Calculated properties

Calculations on Cs2Te5 (space group C2/m, no. 12) with r2SCAN meta-GGA yield an average Cs-site bond length (10 nearest neighbors) of 4.044 Å.